Cs2Li2SnBr6 in C2/m, 119Sn Mössbauer spectrum | r2SCAN+rVV10 | isomer shift at Sn nuclei (CaSnO3 or SnO2 standard): 4.26 mm/s | electric quadrupole splitting at the tin nucleus: -0.27 mm/s | V_zz(Sn): 3.09 ×10²¹ V/m² | electric field gradient asymmetry η at the tin nucleus: 0.60
α-Sn2P2O7, 119Sn Mössbauer spectrum | r2SCAN meta-GGA | isomer shift at Sn nuclei (CaSnO3 or SnO2 standard): 3.45 mm/s | electric quadrupole splitting at the tin nucleus: 1.73 mm/s | V_zz(Sn): -20.9 ×10²¹ V/m² | electric field gradient asymmetry η at the tin nucleus: 0.12